(100) MoZr$_{2}$Ge$_{2}$ surface [P4/mbm], 6.8 Å thick; rev-vdW-DF2 (remark: doubtful: it includes the strain energy of another functional's geometry); surface formation energy 2.32 J/m2
(10-10) Sn$_{2}$AgPd surface [P-3m1], 10.8 Å thick; MACE-MPA-0 (machine-learned potential); surface formation energy 0.61 J/m2
(11-20) Sc$_{2}$SbSe surface [P-6m2], 3.9 Å thick; HSE06 (remark: doubtful: it includes the strain energy of another functional's geometry); surface formation energy 0.58 J/m2
(001) Pd$_{5}$Se$_{2}$ surface [C2/c], 8.2 Å thick; mBEEF (remark: doubtful: it includes the strain energy of another functional's geometry); surface formation energy 0.67 J/m2
(010) TaZrC$_{2}$ surface [C2/m], 8.0 Å thick; MACE-MPA-0 (machine-learned potential); surface formation energy 3.00 J/m2
(010) ZrAg$_{2}$Sr$_{2}$S$_{5}$ surface [C2/m], 5.8 Å thick; r2SCAN; surface formation energy 0.86 J/m2
MgLaPdSi2 [I-4m2], (100) surface, 12.5 Å film; PET-MAD-S 1.6 (machine-learned potential); surface formation energy 1.39 J/m2
(10-10) Y$_{3}$PTe$_{2}$ surface [P-3m1], 10.7 Å thick; HSE06 (remark: doubtful: it includes the strain energy of another functional's geometry); surface formation energy 1.05 J/m2
(110) Fe$_{2}$GeSi surface [P4/mmm], 9.9 Å thick; PBEsol; surface formation energy 1.61 J/m2
(010) Ga$_{2}$In$_{2}$P$_{3}$As surface [Cm], 6.0 Å thick; PBEsol; surface formation energy 0.66 J/m2
(100) Pd$_{8}$SbP$_{2}$ surface [C2/m], 7.1 Å thick; HSE06 (remark: doubtful: it includes the strain energy of another functional's geometry); surface formation energy 1.09 J/m2
(100) Cr$_{2}$Zr$_{3}$N$_{5}$ surface [C2/m], 8.8 Å thick; PBEsol; surface formation energy 2.25 J/m2
(100) AuRuTa surface [I4mm], 13.2 Å thick; LDA (remark: doubtful: it includes the strain energy of another functional's geometry); surface formation energy 2.82 J/m2
(110) PtRhMnMg surface [F-43m], 6.5 Å thick; HSE06 (remark: doubtful: it includes the strain energy of another functional's geometry); surface formation energy 1.74 J/m2
(110) FeZr$_{3}$N surface [Cmcm], 12.5 Å thick; r2SCAN; surface formation energy 2.06 J/m2
La2PAs [R-3m], (11-20) surface, 6.4 Å film; r2SCAN+rVV10 (remark: doubtful: it includes the strain energy of another functional's geometry); surface formation energy 1.48 J/m2